Simulation summary

Q: What does r2SCAN meta-GGA give for the recoil ejection of F from the surface of initially clean Al(111) with 7.3 F atoms added per nm² (outward normal impulse on an outermost fluorine atom bound to 1 surface aluminum atom, 0.83 nm² simulation cell at 0 K)?
A: The d(F–Al) for the bond to the surface before the kick is 1.63 Å, the pre-kick Bader charge of the kicked F is -0.83 e and the mean Bader charge on the bonded Al neighbors before the kick is 2.52 e.